According to MACE-MPA-0 (machine-learned potential), NaPbCoH6 [#8] (remark: doubtful: it relaxed to a cell whose proportions differ from the given one's by over 8%) has a minimum optical phonon frequency ω_min at the Γ point (imaginary modes negative) of 93.47 1/cm. At the HISS level, CdAt2 [#122] shows a minimum optical phonon frequency ω_min at the Γ point (imaginary modes negative) of 22.41 1/cm. At the MACE-MPA-0 (machine-learned potential) level, Ti5Ga [#65] shows a minimum optical phonon frequency ω_min at the Γ point (imaginary modes negative) of 125.1 1/cm. At the DFT (PBEsol) level, Ti4Si2CN [P-3m1] shows a minimum optical phonon frequency ω_min at the Γ point (imaginary modes negative) of 123.2 1/cm. At the DFT (PBEsol) level, americium triiodide [#176] shows a minimum optical phonon frequency ω_min at the Γ point (imaginary modes negative) of 36.47 1/cm. According to MACE-MPA-0 (machine-learned potential), Mn6IrCo [P4/mmm] has a minimum optical phonon frequency ω_min at the Γ point (imaginary modes negative) of 93.50 1/cm. At the MACE-MPA-0 (machine-learned potential) level, BaCa2Cu2In2 [#166] (remark: doubtful: it relaxed to a cell whose proportions differ from the given one's by over 8%) shows a minimum optical phonon frequency ω_min at the Γ point (imaginary modes negative) of 50.67 1/cm. At the hybrid DFT (HSE06) level, LaNi2Ga [#194] shows a minimum optical phonon frequency ω_min at the Γ point (imaginary modes negative) of 48.43 1/cm. At the DFT (r2SCAN) level, MnGe4S5 [#79] (remark: not the ground state) shows a minimum optical phonon frequency ω_min at the Γ point (imaginary modes negative) of 41.32 1/cm. At the EAM (force field) level, Ni3PtCu3 [R3m] shows a minimum optical phonon frequency ω_min at the Γ point (imaginary modes negative) of 42.79 1/cm. According to PET-OMAD-S (machine-learned potential), ordered Mg0.5Zn0.5S0.25Te0.75 [#160] has a minimum optical phonon frequency ω_min at the Γ point (imaginary modes negative) of 28.55 1/cm. According to r²SCAN+D3(BJ), C26H12F6P2S4 [#2] has a minimum optical phonon frequency ω_min at the Γ point (imaginary modes negative) of 17.49 1/cm. At the MACE-MPA-0 (machine-learned potential) level, Cs2KVBr6 [#225] shows a minimum optical phonon frequency ω_min at the Γ point (imaginary modes negative) of 17.92 1/cm. According to hybrid DFT (HSE06), YTaGe [#129] has a minimum optical phonon frequency ω_min at the Γ point (imaginary modes negative) of 114.2 1/cm. According to MEAM (force field), CrFe3 [P-6m2] has a minimum optical phonon frequency ω_min at the Γ point (imaginary modes negative) of 83.85 1/cm. According to MACE-MPA-0 (machine-learned potential), ordered Zr0.5Ti0.5TaNb2Ge2 [#25] has a minimum optical phonon frequency ω_min at the Γ point (imaginary modes negative) of 79.16 1/cm. At the PET-OMat-S (machine-learned potential) level, Y2Ag2Cd3 [#12] shows a minimum optical phonon frequency ω_min at the Γ point (imaginary modes negative) of 59.25 1/cm. According to PET-OMat-S (machine-learned potential), HfSc2Zn3 [#123] has a minimum optical phonon frequency ω_min at the Γ point (imaginary modes negative) of 87.43 1/cm. At the MACE-MPA-0+D3(BJ) (machine-learned potential) level, LuScTa2N4O2 [#42] shows a minimum optical phonon frequency ω_min at the Γ point (imaginary modes negative) of -229.2 1/cm. According to DFT (PBEsol), CaPdAu [Imma] has a minimum optical phonon frequency ω_min at the Γ point (imaginary modes negative) of 58.55 1/cm. According to HSE12s, TaCuSi [P63/mmc] has a minimum optical phonon frequency ω_min at the Γ point (imaginary modes negative) of 124.2 1/cm. At the PET-OMat-S (machine-learned potential) level, ZrCu2Sn [#194] shows a minimum optical phonon frequency ω_min at the Γ point (imaginary modes negative) of 89.19 1/cm. According to PET-OMat-S (machine-learned potential), SnTi3C2Se2 [#156] has a minimum optical phonon frequency ω_min at the Γ point (imaginary modes negative) of 31.89 1/cm. At the DFT (r2SCAN) level, PtCo3 [#221] (constrained to the PtCu3 lattice) shows a minimum optical phonon frequency ω_min at the Γ point (imaginary modes negative) of 128.6 1/cm.